Computed values

[r²SCAN] Mg3TaPt4 in P4/mmm: mean atomic volume = 15.7 A^3/atom
[r²SCAN] orthorhombic Sc2FeRu2Rh3B2 in #55: largest sphere-integrated spin magnetisation = 3.32 μB, average spin splitting within 1 eV below the valence band maximum = 0.024 eV, splitting between spin-up and spin-down bands averaged over the bottom 1 eV of empty states = 0.029 eV, highest degree of spin polarisation of an electric current = 6 %, energy change from the most favourable altermagnetic order to the most favourable competing order = -1.3 meV per magnetic atom
[r²SCAN] Y3Mg3CuAuGa in P-6: abs(CQ) for Ga = 10.5 MHz, highest ν_NQR(Ga) = 5.25 MHz
[r²SCAN] rhombohedral TiMo4 in #166: ΔHf = -0.14 eV/atom